When the reaction Ti(N(CH3)2)(NH3)(Cp)* → Ti(NH3)(Cp)* + N(CH3)2* on N/Ti-terminated TiN(100) is calculated with harmonic transition-state theory on optB88-vdW//rev-vdW-DF2 (remark: the same calculation in rev-vdW-DF2 missed its lab check on barriers; a lower path, on which other bonds change too, may exist), the log10(k_f/s⁻¹) at 200 °C is -1.4, the log10(k_f/s⁻¹) at 300 °C is 1.2, the log10(k_f/s⁻¹) at 400 °C is 2.9 and the log10 of the backward rate constant in site⁻¹ s⁻¹ at 300 °C and unit coverages is 7.3.

We ran harmonic transition-state theory on rev-vdW-DF2 on the reaction HCOOH* → COOH* + H* on Rh(211) (remark: this method missed its lab check on barriers) and found that its log10(k_f/s⁻¹) at 200 °C is 11.5, its log10(k_f/s⁻¹) at 300 °C is 11.7, its log10(k_f/s⁻¹) at 400 °C is 11.8, its log10 of the backward rate constant in site⁻¹ s⁻¹ at 300 °C and unit coverages is 6.4 and its log10 of the reaction probability per incident gas molecule at 300 °C is 0.0.